{"compound": "Ag9 Au1 In2", "space_group": "P4/mmm", "system": "substitutional Pt impurity at the Ag site (site 3 of 4), 5.56% Pt-doped", "method": "WC", "remark": "doubtful", "electronic density of states near the Fermi level (within about 0.4 eV) [states/eV per atom]": 0.277}